Calculated properties

compound & space group & functional & ΔE_mix vs. R3m Sb2SSe2 and R3m Bi2SSe2 [meV per atom] \\
\hline
Bi3SbS2Se4 & #6 & r²SCAN+D3(BJ)+SOC & -1.168 \\